At the r2SCAN level, Mg₄TiPt₅ [P4/mmm, no. 123] shows an elastic stiffness constant C11 of 235 GPa, an elastic stiffness constant C12 of 76.0 GPa, an elastic stiffness constant C13 of 122 GPa, an elastic stiffness constant C33 of 180 GPa, an elastic stiffness constant C44 of 88.0 GPa and an elastic stiffness constant C66 of 62.2 GPa.
According to r2SCAN, Mn₃Ni₃Sn₂ [R3m, no. 160] has an elastic stiffness constant C11 of 210 GPa, an elastic stiffness constant C12 of 110 GPa, an elastic stiffness constant C13 of 63.6 GPa, an elastic stiffness constant C33 of 249 GPa, an elastic stiffness constant C44 of 35.2 GPa and an elastic stiffness constant C14 of -30.3 GPa.
At the r2SCAN level, MnFeAs₄ [P2/m, no. 10] shows an elastic stiffness constant C44 of 61.1 GPa, an elastic stiffness constant C55 of 108 GPa, an elastic stiffness constant C66 of 108 GPa, an elastic stiffness constant C15 of 12.1 GPa, an elastic stiffness constant C25 of 3.6 GPa and an elastic stiffness constant C35 of -10.5 GPa.
According to r2SCAN, Rh₄AlSi₃ [R3, no. 146] has an elastic stiffness constant C11 of 344 GPa, an elastic stiffness constant C12 of 172 GPa, an elastic stiffness constant C13 of 154 GPa, an elastic stiffness constant C33 of 311 GPa, an elastic stiffness constant C44 of 85.2 GPa and an elastic stiffness constant C14 of -10.0 GPa.
According to r²SCAN+rVV10, C12H10Dy2O16 [P-1] has an elastic stiffness constant C11 of 57.7 GPa, an elastic stiffness constant C12 of 45.3 GPa, an elastic stiffness constant C13 of 34.0 GPa, an elastic stiffness constant C22 of 101 GPa, an elastic stiffness constant C23 of 59.3 GPa and an elastic stiffness constant C33 of 121 GPa.
According to r2SCAN, Zn2SiO4-III [Pnma] has an elastic stiffness constant C11 of 138 GPa, an elastic stiffness constant C12 of 74.6 GPa, an elastic stiffness constant C13 of 49.3 GPa, an elastic stiffness constant C22 of 143 GPa, an elastic stiffness constant C23 of 59.8 GPa and an elastic stiffness constant C33 of 141 GPa.
According to r²SCAN+rVV10, C8H4ClN2OTl [P21/c] has an elastic stiffness constant C46 of 1.6 GPa.
At the r²SCAN+rVV10 level, Sr₆TeSe₅ [C2/m, no. 12] shows an elastic stiffness constant C46 of 11.4 GPa.
According to r2SCAN, Ag₃(PF₆)Br₂ [C2/m, no. 12] has an elastic stiffness constant C44 of 10.6 GPa, an elastic stiffness constant C55 of 4.9 GPa, an elastic stiffness constant C66 of 8.0 GPa, an elastic stiffness constant C15 of 3.2 GPa, an elastic stiffness constant C25 of 3.2 GPa and an elastic stiffness constant C35 of 4.5 GPa.
At the r2SCAN level, Sr₂Pd₃CuGa₄ [P-4m2, no. 115] shows an elastic stiffness constant C11 of 121 GPa, an elastic stiffness constant C12 of 50.5 GPa, an elastic stiffness constant C13 of 76.2 GPa, an elastic stiffness constant C33 of 102 GPa, an elastic stiffness constant C44 of 24.4 GPa and an elastic stiffness constant C66 of 10.7 GPa.
At the r²SCAN+rVV10 level, (ClF2)(BF4) [P21/c] shows an elastic stiffness constant C11 of 25.7 GPa, an elastic stiffness constant C12 of 15.4 GPa, an elastic stiffness constant C13 of 6.7 GPa, an elastic stiffness constant C22 of 26.7 GPa, an elastic stiffness constant C23 of 10.8 GPa and an elastic stiffness constant C33 of 29.1 GPa.
At the r²SCAN+rVV10 level, Zn₂AlTe₄ [P-42m, no. 111] shows an elastic stiffness constant C11 of 42.1 GPa, an elastic stiffness constant C12 of 38.8 GPa, an elastic stiffness constant C13 of 31.7 GPa, an elastic stiffness constant C33 of 50.3 GPa, an elastic stiffness constant C44 of 7.8 GPa and an elastic stiffness constant C66 of 20.6 GPa.